DFT results

## orthorhombic zinc germanium nitride in Pna21, no. 33, temperature: 300
Boltzmann equation in PET-MAD, on a structure that the potential relaxed and DFT didn't results
directionally averaged lattice contribution to the thermal conductivity at 300 K (MLFF + BTE): 68.38 W/(m K)
lattice thermal conductivity along the most conductive direction at 300 K from the Boltzmann transport equation with a machine-learned potential: 73.14 W/(m K)
lattice contribution to the thermal conductivity at 300 K, minimized over direction (Boltzmann equation, ML interatomic potential): 64.08 W/(m K)
lattice thermal conductivity anisotropy ratio κ_max/κ_min at 300 K (BTE, machine-learned potential): 1.14
κ_L,avg (300 K, isotopically pure, BTE, MLIP): 74.55 W/(m K)
MLIP-predicted mean relative line width of the phonon modes at 300 K from the Peierls-Boltzmann equation: 0.71 %

## rhombohedral CdIn4Sb4S in R3m, no. 160, temperature: 300
Boltzmann equation in PET-MAD, on a structure that the potential relaxed and DFT didn't results
remark: without scattering by electrons
directionally averaged lattice contribution to the thermal conductivity at 300 K (MLFF + BTE): 4.08 W/(m K)
lattice thermal conductivity along the most conductive direction at 300 K from the Boltzmann transport equation with a machine-learned potential: 4.11 W/(m K)
lattice contribution to the thermal conductivity at 300 K, minimized over direction (Boltzmann equation, ML interatomic potential): 4.06 W/(m K)
lattice thermal conductivity anisotropy ratio κ_max/κ_min at 300 K (BTE, machine-learned potential): 1.01
κ_L,avg (300 K, isotopically pure, BTE, MLIP): 4.09 W/(m K)
a-axis lattice thermal conductivity at 300 K (BTE, machine-learned potential): 4.06 W/(m K)

## tetragonal cadmium thiogallate in I-4, no. 82, temperature: 300
Boltzmann equation in PET-MAD, on a structure that the potential relaxed and DFT didn't results
directionally averaged lattice contribution to the thermal conductivity at 300 K (MLFF + BTE): 7.32 W/(m K)
lattice thermal conductivity along the most conductive direction at 300 K from the Boltzmann transport equation with a machine-learned potential: 7.44 W/(m K)
lattice contribution to the thermal conductivity at 300 K, minimized over direction (Boltzmann equation, ML interatomic potential): 7.26 W/(m K)
lattice thermal conductivity anisotropy ratio κ_max/κ_min at 300 K (BTE, machine-learned potential): 1.02
κ_L,avg (300 K, isotopically pure, BTE, MLIP): 7.53 W/(m K)
MLIP-predicted mean relative line width of the phonon modes at 300 K from the Peierls-Boltzmann equation: 1.10 %